* Mo3WO12 (P1): DFT-PBEsol (remark: doubtful) energy of formation -2.04 eV per atom
* CdHgS2 (R3m): DFT-HSE06 calculated band gap 1.05 eV
* tetragonal TlInSe2, neutral vacancy on the selenium sublattice, simulation box of 32 atoms: HSE06@PBE calculated widest gap near the Fermi level 0.975 eV, calculated gap between filled and empty levels 0.975 eV [measured: undoped TlInSe2 (I4/mcm): band gap 1.22 eV (single crystal, 300 K, indirect)]
* Al2PAs (P3m1), (11-20) surface plane, 5.9-Å-thick slab: vdW-DF-C09 (remark: doubtful: it includes the strain energy of another functional's geometry) surface energy 1.04 J/m²
* Pd2GeSi (Pmc21), (010) surface plane, 12.6-Å-thick slab: optB86b-vdW work function 4.54 eV
* TiTaGe2Si2 (C2), Hf substituting for Ta, 1 in 6: DFT-r2SCAN density of states within about 0.4 eV of the Fermi level 0.280 states/eV per atom
* NiAl (C2/m), (100) surface plane, 10.7-Å-thick slab: DFT-r2SCAN mean distance to the nearest neighbour 2.422 Å, distance between the film's outermost nuclei 9.042 Å, shortest distance between two atoms 2.383 Å
* Ga3AlP2As2 (Cm), (010) surface plane, 9.8-Å-thick slab: DFT-PBEsol electron affinity 4.44 eV